With DFT-HSE06, we obtain for Hᵢ-Li(Ga) in wurtzite gallium nitride (charge 0, spin 1/2, about Cs symmetry, nucleus: Li with 4 N at 1.89 to 2.39 Å, 1 H at 1.90 Å and 3 Ga at 2.59 to 2.69 Å, part of the defect, 2.12 Å from the atom with the most spin) a ⁷Li A-tensor eigenvalue with the smallest absolute value of -1.61 MHz, an A(⁷Li) principal value (middle in magnitude) of -1.99 MHz and a largest-magnitude principal component of the ⁷Li HFC tensor of 9.97 MHz.
With transition-state theory with Eckart tunneling on PBE0-D3(BJ)//ωB97X-D3(BJ), we obtain for the gas-phase protolysis GaHF2 + H2 → GaH2F + HF (remark: the same calculation in ωB97M-V missed its lab check on rates) a base-10 logarithm of the limiting high-pressure rate constant k∞ in cm³ molecule⁻¹ s⁻¹ at 100 °C of -24.6, a base-10 logarithm of the limiting high-pressure rate constant k∞ in cm³ molecule⁻¹ s⁻¹ at 200 °C of -21.9, a base-10 logarithm of the limiting high-pressure rate constant k∞ in cm³ molecule⁻¹ s⁻¹ at 300 °C of -20.1 and a base-10 logarithm of the limiting high-pressure rate constant k∞ in cm³ molecule⁻¹ s⁻¹ at 400 °C of -18.8.
With HISS, we obtain for an As dangling bond (backed by two Ga) with O in place of the As near the interface of Al2O3 on As-terminated GaAs(001) (0.7 Å into the GaAs from interface 1, the upper As-terminated (001) face of GaAs against Al2O3) (remark: one site in one model; not checked against measurements) a passivation reaction energy (negative if exothermic) exchanging atoms with O2 molecules and grey As (Fermi level at mid-gap of GaAs) of -1.81 eV.
Calculations on the antipolar Pbca phase of ZrO₂ with Tm substituted on 12.5% of the cation sites and 3.12% of the O sites vacant for charge compensation (σ = 0, single SQS configuration, Zr₂₈Tm₄O₆₂) with r2SCAN+rVV10 yield a cell volume per cation of 34.28 Å^3.